Calculated properties

At the PBE+D3(BJ) level, matlockite-type calcium hydride bromide ((001)-plane biaxial strain: +1%) (remark: without LO-TO splitting) shows a highest zone-center phonon frequency of 1009 cm⁻¹.

At the SevenNet-0 (machine-learned potential) level, Na2PNO6 [Pm, #6] shows a volume of 14.6 Å³ per atom.

At the rigid-ion Morse (force field) level, cassiterite (tin dioxide) ((001)-plane biaxial strain: +1%) shows an energy relative to the unstrained cell of 3.027 meV/atom and a mean in-plane stress, positive in tension of 3.966 GPa.

According to DFT (PBE), ordered ZnS0.25Se0.5Te0.25 [P3m1, #156] has an elastic constant C33 of 110.1 GPa, an elastic constant C44 of 21.57 GPa, a Poisson's ratio (Hill average) of 0.297, a longitudinal speed of sound in a polycrystal of 4.236 km/s, a transverse speed of sound in a polycrystal of 2.277 km/s and an elastic Debye temperature of 262.1 K.

According to Stillinger-Weber (force field), ordered ZnS0.2Te0.8 [R3m, #160] has a bulk modulus of 69 GPa.

At the DFT (PBE) level, Au2P [Fd-3m, #227] shows a density of 12.22 g/cm³, a mean distance to the nearest neighbour of 2.891 Å, a lattice constant a of 7.731 Å and a mean distance from the P site to its 16 nearest neighbours of 3.241 Å.

According to PET-OMat-S (machine-learned potential), VNbO5 [Cm, #8] (P = 16 GPa) has a volume of 12.4 Å³ per atom.

At the DFT (PBE) level, Pb2YTaS6 [C2/m] shows a calculated smallest direct gap of 0.814 eV.